Calculations on a Zn atom (bonded to 4 O; 2.35 Å from the defect) at an O vacancy holding two H (charge +2; as one H on metal and a hydroxyl; the missing O was bonded to 4 Zn; nearest metals Zn at 1.9 Å, Zn at 2.0 Å, Zn at 2.2 Å, Zn at 2.4 Å and Zn at 2.7 Å) in amorphous In-Zn mixed oxide with a molar In-to-Zn ratio of 1:5 with LAK on r2SCAN geometries (remark: such values missed their lab check; a learned potential made the glass; the sign means little, as η is near 1) yield a ⁶⁷Zn quadrupole coupling constant (C_Q) of 29.0 MHz. Calculations on a Zn atom (bonded to 5 O at 1.97 to 2.17 Å) in amorphous Ga-Zn oxide (Ga:Zn = 1:2) (defect-free, quenched sample 3) with r2SCAN (remark: such values missed their lab check; a learned potential made the glass) yield a ⁶⁷Zn quadrupole coupling constant (C_Q) of 28.0 MHz and a ηQ of 0.75. Calculations on a Zn atom (bonded to 5 O; 2.69 Å from the defect) at interstitial H (charge -1; as H on metal; nearest metals Zn at 1.7 Å, Zn at 1.7 Å, Zn at 2.6 Å, Zn at 2.7 Å and Zn at 2.9 Å) in amorphous In-Zn mixed oxide with a molar In-to-Zn ratio of 1:2 with LAK on r2SCAN geometries (remark: such values missed their lab check; a learned potential made the glass; usually not the lowest form at this charge; includes a lasting rearrangement of the glass) yield a ⁶⁷Zn quadrupole coupling constant (C_Q) of -26.9 MHz. With LAK on r2SCAN geometries, we obtain for a Zn atom (bonded to 4 O; 3.28 Å from the defect) at an O vacancy with one H 2.3 Å away (charge -1; as H on metal; the missing O was bonded to 2 Ga and 1 Zn; the metals nearest to the vacant site are Ga at 1.6 Å, Ga at 1.8 Å, Zn at 2.5 Å, Zn at 2.9 Å and Zn at 3.3 Å) in amorphous Ga-Zn oxide (Ga:Zn = 1:5) (remark: such values missed their lab check; a learned potential made the glass; metals trap two of the electrons, and in HSE06 such forms are almost never as stable as charge +1) a ⁶⁷Zn quadrupole coupling constant (C_Q) of 24.2 MHz. With HSE06 on r2SCAN geometries, we obtain for a Zn atom (bonded to 4 O; 2.92 Å from the defect) at an O vacancy with one H 3.9 Å away (charge -1; as H on metal; the missing O was bonded to 2 Ga and 1 Zn; the metals nearest to the vacant site are Ga at 1.3 Å, Ga at 2.1 Å, In at 2.1 Å, Ga at 3.3 Å and Ga at 3.4 Å) in amorphous oxide with a metal composition of In:Ga:Zn = 1:2:1 (remark: such values missed their lab check; a learned potential made the glass; metals trap two of the electrons, and in HSE06 such forms are almost never as stable as charge +1) a ⁶⁷Zn quadrupole coupling constant (C_Q) of -25.0 MHz. Calculations on a Zn atom (bonded to 4 O at 1.92 to 2.05 Å) in amorphous Ga-Zn oxide (Ga:Zn = 2:1) (defect-free, quenched sample 4) with HSE06 on r2SCAN geometries (remark: such values missed their lab check; a learned potential made the glass) yield a ⁶⁷Zn quadrupole coupling constant (C_Q) of -10.7 MHz.